RPBE//rev-vdW-DF2 run on surface reaction RhCl(CO)2(ads) + Si(ads) → Rh(CO)2(ads) + SiCl(ads) on Rh(111) bearing 9.9 preadsorbed Si per nm², 1.01 nm² cell (remark: a pose with a barely broken bond is lower; an adsorbed state may be short-lived; it may split as it lands; the surface itself rearranges; the path may rise further; only an estimate, as no saddle converged; the top lies below the separated reactants or products) finished: ΔE‡ from the separately adsorbed reactants = -0.35 eV
HSE06 on r²SCAN+rVV10 geometries run on 5-layer stack of WSe2 in AbA BcB CbC BaB AbA stacking, sites lettered from the bottom, anions in capitals (remark: not checked against measurements) finished: E_C − E_vac,top at 0.53 of the Γ→K path = -3.652 eV, CBM weight on layer 1 from the bottom = 13 %, CBM weight on layer 2 from the bottom = 31 %, CBM weight on layer 3 from the bottom = 34 %, CBM weight on layer 4 from the bottom = 16 %, CBM weight on layer 5 from the bottom = 6 %
optB88-vdW on rev-vdW-DF2 geometries run on clean copper (111) surface, ordered monolayer of the carboxylic acid C5H10O2 (R-COOH → RCOO* + ½ H2, R = butyl), 5.21 molecules per nm², 2 per cell (remark: not checked against measurements; noisy by about 0.05 eV) finished: work function of the bare surface = 5.08 eV
r²SCAN+rVV10 run on (001)-oriented polar orthorhombic Hf0.5Zr0.5O2 (space group Pca2_1) between short-circuited tantalum-terminated TaN(111) electrodes, 8 cation planes thick, ordered alloy, rock-salt TaN strained to fit the film, abrupt single-domain model, polarization counted from cubic fluorite, polarized from bottom to top, with one O vacancy in the outermost layer at the bottom interface, one per 79 Å², neutral cell (remark: not checked against measurements; an electrode reconstructed) finished: Bader electron transfer from the defect to the bottom electrode atoms = 1.04, Bader electron transfer from the defect to the top electrode atoms = -0.01
transition-state theory on HSE06-D3(BJ)//r²SCAN+rVV10 run on β-Si3N4(0001) with 6.0 NH2 and 6.0 NH per nm², reaction N-BCl2* + N2H4 → N-BCl(NHNH2)* + HCl (co-reactant's ligand exchange; following N-H* + BCl3 → N-BCl2* + HCl; the grafted B is bonded to one NH of the surface), 1.50 nm² cell (remark: r2SCAN+rVV10 missed its lab check on barriers; the products lie above the transition state) finished: log10 of the surface reaction rate constant in s⁻¹, starting from the adsorbed state, at 400 °C = 8.7
r2SCAN meta-GGA run on trigonal SiO2 (P3_121), α-quartz structure, in tension along [10-1-1], other stresses relaxed (remark: the indices depend on the axes' setting, which may be turned 180° about c from the usual one; past the peak, where the crystal may have given way) finished: transverse strain along [-12-10] at 5% tensile strain = 1.8 %
RPBE + harmonic transition-state theory on rescaled r²SCAN geometries and vibrations run on ZrN (Fm-3m), Cl migration by the interstitial mechanism, at rest Cl takes a site of N and pushes that atom out, under 1 bar each of HCl and H2, as if the solution stayed dilute and no compound formed (remark: not checked against measurements; the small cell strains the interstitial, raising its energy; the small cell strains the saddle, raising its energy) finished: log10 permeability in atoms/(m·s) at 100 °C = -111.5, log10 permeability in atoms/(m·s) at 400 °C = -54.2, log10 permeability in atoms/(m·s) at 800 °C = -27.6
HSE06 ΔSCF on r²SCAN+rVV10 geometries run on hydroxylated wz-ZnO(0001) (5.6 μ-OH nm⁻²), Zr atom (in C6H18N3Zr; bonded to 3 N, and to 2 O of the surface) of the adsorbed product of the step O-H* + Zr(NMe2)4 → O-Zr(NMe2)3* + HNMe2, coverage 0.92 per nm² (remark: its lab check passed, but had no case like this; the slab has an unscreened polarization field; the slab's own field lowers the top's lines by roughly 0.2 eV against the substrate's; its calibration, in a metal, may not carry over; the product may have lower forms; less sure for a transition metal in a compound) finished: Zr 3d5/2 XPS peak position on a binding-energy scale zeroed at the adsorbate-free surface's vacuum level and calibrated with one measured line = 183.69 eV
HSE06 on r²SCAN+rVV10 geometries run on ZrO2 in the polar orthorhombic Pca2_1 structure with Gd replacing 12.5% and Si replacing 6.25% of the cations, charge-balanced by vacancies on 3.12% of the O sites, stress-free, one quasi-random Zr26Gd4Si2O62 cell, lowest unconstrained path found for polarization reversal in 32 formula units (remark: the polar phase is strongly distorted; 4f levels left out) finished: theoretical band-gap energy (at the transition state) = 4.51 eV
r2SCAN meta-GGA run on low-density a-InGaZnO4 model with ρ = 5.53 g·cm⁻³, O atom (bonded to 2 Ga and 1 Zn; 1.85 Å from the defect) at interstitial H (charge +1; as a hydroxyl; nearest metals In at 2.5 Å, Zn at 2.6 Å, In at 2.6 Å, Zn at 2.7 Å and Ga at 2.9 Å) (remark: such values missed their lab check; a learned potential made the glass; includes a lasting rearrangement of the glass) finished: ¹⁷O quadrupole coupling constant (C_Q) = 4.77 MHz, asymmetry parameter of the nuclear quadrupole interaction = 0.36
PBE0-D3(BJ)//ωB97X-D3(BJ) run on the gas-phase protolysis MoO2Br2 + CH3CH(CH3)OH → MoO2(CH3CH(CH3)O)Br + HBr (remark: the same calculation in ωB97M-V missed its lab check on transition metals' reaction enthalpies) finished: enthalpy of reaction at 298 K = 3.4 kJ/mol
LC-ωPBE-D3(BJ)/SMD//B3LYP-D4 run on hydrolysis of the Si–N bond in the silicon nitride cluster model Si(NH2)2F-NHSiH3 by water in aqueous solution, 2 further explicit waters, in pure water, associative path (remark: this method missed its lab check; ωB97M-V's Si-N barriers are far below those from measured etch rates) finished: free energy of activation ΔG_act (25 °C, max. rise from reactants or any prior minimum) = 62.5 kJ/mol, log10 of the Eyring rate constant per bond (s⁻¹) in pure water at 25 °C = 1.8
RPBE + Boltzmann transport run on hexagonal RhB (P6_3/mmc) (remark: the same calculation in r2SCAN missed its lab check) finished: ρ_a(295 K), phonon-limited = 9.53 μΩ cm, c-axis phonon-limited resistivity at 295 K = 6.37 μΩ cm, directionally averaged electron-phonon resistivity at 295 K = 8.18 μΩ cm
HSE06 hybrid DFT run on V_O in a-Ga-Zn-O (Ga:Zn = 1:5), mean over 6 sites with 1 Ga + 3 Zn around the O site, Fermi level at the conduction band minimum, against ½O2 (remark: a learned potential made the glass; not checked against measurements) finished: formation energy at charge +2 = 4.17 eV
r2SCAN meta-GGA run on amorphous In-Ga-Zn oxide (In:Ga:Zn = 1:1:2), O atom (bonded to 2 In, 1 Ga and 1 Zn; 3.18 Å from the defect) at an O vacancy holding two H (charge 0; as two H on metals; the missing O was bonded to 2 In and 2 Zn; nearest metals Zn at 2.1 Å, Zn at 2.2 Å, In at 2.2 Å, In at 2.5 Å and Zn at 3.5 Å) (remark: not checked against measurements; a learned potential made the glass; with the core hole its sign may differ) finished: O 1s binding energy shift in the initial-state approximation, relative to the O mean in the pristine film = 0.32 eV, O 1s BE shift (initial state only, same atom, defective minus pristine) = 0.14 eV
r2SCAN meta-GGA run on In-site W complexed with added H near the boundary between amorphous Al2O3 and the (001) face of bixbyite In2O3, 6.6 Å into the bixbyite In2O3 from interface 1 (remark: one site in one model; one charge is only metastable; the passivant doesn't stay bonded at the defect; the same calculation in HSE06 missed its lab check) finished: E_V-referenced ε(+3/+2) of bixbyite In2O3 = 2.39 eV, E_V-referenced ε(+3/+1) of bixbyite In2O3 = 2.30 eV, E_V-referenced ε(+2/+1) of bixbyite In2O3 = 2.21 eV